DFT results

When YCoAl<sub>3</sub> in Pnma is calculated with r2SCAN, the number of electrons in occupied 4d states per Y atom is 2.2, the Y 4d-band center vs. E<sub>F</sub> (occupied states) is -2.14 eV, the number of electrons in occupied 3d states per Co atom is 8.1, the Co 3d-band center vs. E<sub>F</sub> (occupied states) is -1.69 eV, the number of electrons in occupied 3p states per Al atom is 2.2 and the Al 3p-band center vs. E<sub>F</sub> (occupied states) is -3.23 eV.

When FrBi<sub>2</sub>Cl<sub>7</sub> in Cmmm is calculated with r2SCAN+rVV10, the number of electrons in occupied 6s states per Bi atom is 2.0, the occupied Bi 6s band center relative to the valence band maximum is -9.26 eV, the number of electrons in occupied 6p states per Bi atom is 1.8, the number of electrons in occupied 3p states per Cl atom is 5.5 and the occupied Cl 3p band center relative to the valence band maximum is -1.89 eV.